At the r²SCAN with HSE06 band edges level, La on Ca's site in CaAl4S7 [Pmn21] (remark: further charges may be stable) shows a unpaired electrons (charge +1) of 0.00 and a unpaired electrons (charge 0) of 1.
At the r²SCAN with HSE06 band edges level, a Zr self-interstitial in Zr2WO12P2 [Pbcn] (remark: further charges may be stable) shows a unpaired electrons (charge +4) of 0.00, a unpaired electrons (charge +3) of 1 and a unpaired electrons (charge +2) of 2.
At the r²SCAN with HSE06 band edges level, La on W's site in RbLaW2O8 [C2/m] (site 4h at 0 0.34 0.5) shows a unpaired electrons (charge 0) of 1, a unpaired electrons (charge -1) of 0.00, a unpaired electrons (charge -2) of 1 and a unpaired electrons (charge -3) of 0.00.
According to r²SCAN with HSE06 band edges, a Cr-on-Al substitution in Al4GeO8 [C2/m] (site 4i at 0.46 0 0.29) has a unpaired electrons (charge +3) of 0.00, a unpaired electrons (charge +2) of 1, a unpaired electrons (charge +1) of 2, a unpaired electrons (charge 0) of 3 and a unpaired electrons (charge -1) of 4.
According to r²SCAN with HSE06 band edges, antisite Mg on the Bi sublattice in Bi6MgO16S2 [C2] (site 4c at 0.02 0 0.69) (remark: further charges may be stable) has a unpaired electrons (charge 0) of 1 and a unpaired electrons (charge -1) of 0.00.
According to r²SCAN with HSE06 band edges, a missing N atom in Sr2CN2Cl2 [C2/m] has a unpaired electrons (charge +1) of 0.00, a unpaired electrons (charge 0) of 1, a unpaired electrons (charge -1) of 2 and a unpaired electrons (charge -2) of 1.
According to r²SCAN with HSE06 band edges, a N self-interstitial in Hf2CN4 [P-3m1] (remark: further charges may be stable) has a unpaired electrons (charge +3) of 0.00, a unpaired electrons (charge +2) of 1, a unpaired electrons (charge +1) of 0.00, a unpaired electrons (charge -1) of 0.00, a unpaired electrons (charge -2) of 1 and a unpaired electrons (charge -3) of 0.00.
At the r²SCAN with HSE06 band edges level, a N-on-O substitution in In3PO4 [P63] (site 2b at 1/3 2/3 0.19) shows a unpaired electrons (charge 0) of 1 and a unpaired electrons (charge -1) of 0.00.
According to r²SCAN with HSE06 band edges, a F-on-O substitution in MgSeO4 [Cmcm] (site 8f at 0 0.24 0.04) has a unpaired electrons (charge +1) of 0.00, a unpaired electrons (charge 0) of 1 and a unpaired electrons (charge -1) of 0.00.
According to r²SCAN+rVV10 with HSE06 band edges, interstitial H in antifluorite Na2Se has a unpaired electrons (charge +1) of 0.00, a unpaired electrons (charge 0) of 1 and a unpaired electrons (charge -1) of 0.00.
At the r²SCAN with HSE06 band edges level, a missing Sn atom in SnGa5La3O14 [P321] (remark: By its imaginary polar vibration the perfect crystal would distort at 0 K, and these numbers are for the undistorted form) shows a unpaired electrons (charge +2) of 0.00, a unpaired electrons (charge +1) of 1, a unpaired electrons (charge 0) of 0.00, a unpaired electrons (charge -1) of 1, a unpaired electrons (charge -2) of 0.00 and a unpaired electrons (charge -4) of 0.00.
According to r²SCAN with HSE06 band edges, a Mg-on-Ga substitution in ordered Ga1.5Al0.5O3 [P-1] (site 2i at 0.08 0.32 0.19) (remark: further charges may be stable) has a unpaired electrons (charge 0) of 1 and a unpaired electrons (charge -1) of 0.00.